DFT results

According to PBEsol, Fr4HgAsP (P21/m, monoclinic) (remark: doubtful: it relaxed to a cell whose proportions differ from the given one's by over 8%) has a mean atomic volume of 46.1 Å³ per atom.
At the PBEsol level, a neutral C interstitial in Ti5Si3 (I4/mcm) (32-atom cell) shows a density of states within about 0.4 eV of the Fermi energy of 0.922 states/eV per atom.
According to MEAM (force field), MnFe5Ni4 (P4mm) has a mean atomic volume of 11.6 Å³ per atom.
According to SCAN, Pb_Al in PtAuAl4 (P4/mmm, tetragonal) (1/16 substitution) (remark: doubtful: it includes the strain energy of another functional's geometry) has a substitutional energy of 2.11 eV.
According to AM05, HgAlGaSe2 (C2/m, monoclinic) has an orientationally averaged effective hole mass (harmonic average) of 0.338 m_e.
According to r2SCAN, Hf4ZrC2N3(100) surface (C2/m, monoclinic) (14.0 Å thick layer) has a workfunction of 3.74 eV.
According to PET-OMAD-S (machine-learned potential), ordered RuGe0.2Si0.8 (P4/mmm, tetragonal) has a mean atomic volume of 12.5 Å³ per atom.
According to PET-OMAD-S (machine-learned potential), GaAl5(11-20) surface (P-6m2, hexagonal) (7.1 Å thick layer) has a surface energy of 1.00 J/m2.
At the HSE03 level, Cr substituting for Ge in Hf5Ge3 (P63/mcm) (1 in 12) shows a density of states within about 0.4 eV of the Fermi energy of 0.454 states/eV per atom.
According to r²SCAN+D3(BJ)-ATM, a neutral H interstitial in Nb2Te (P4/nmm) (24-atom cell, Te-rich) has an energy of formation of -0.32 eV.
In the lab, undoped Cu2HgSnSe4 (tetragonal, I-42m) shows a band gap of 0.17 eV. At the HSE06 level, I_Se in stannite Cu2HgSnSe4 (1/16 substitution) shows a calculated largest spacing between adjacent energy levels near the Fermi level of 0.242 eV and a calculated energy gap between occupied and unoccupied states of 0.000 eV.
At the LDA level, the (110) surface of Sn2HgS3 (I4/mmm) (11.5 Å film) shows an E_vac − E_VBM of 4.62 eV.
At the r2SCAN level, Y2Ir6AlB3 (P-6m2, hexagonal) shows a bulk elastic modulus of 234 GPa.
At the PBEsol level, WTi3Mo2C6 (C2/m, monoclinic) shows a mean atomic volume of 10.0 Å³ per atom.
According to HSE06, Sb_Ti in AgCrTiS4 (I212121, orthorhombic) (1/4 substitution) (remark: doubtful: the moment doesn't fit the electron count, so bands are partly filled on this k-mesh) has a calculated energy gap between occupied and unoccupied states of 0.000 eV, a total spin moment per cell of 12 Bohr magnetons and a highest spin magnetic moment among all atomic sites of 3.032 Bohr magnetons.
According to r2SCAN, Cd_Zn (site 3 of 5) in Ca2Zn7In (C222, orthorhombic) (1/21 substitution) has a substitutional energy of -0.02 eV.